crystal & symmetry & theory & remark & average volume per atom [Å³/atom] \\
\hline
tetragonal FeCo5Cd2 & No. 139 & r2SCAN & - & 13.2 \\
tetragonal Mn5Si2Al & No. 139 & PBEsol & - & 11.1 \\
tetragonal YMnCuP2 & No. 119 & r2SCAN & not the ground state; doubtful: it relaxed to a cell whose proportions differ from the given one's by over 8% & 16.2 \\
Nd2InNO3 & I4mm & PBEsol & - & 14.6 \\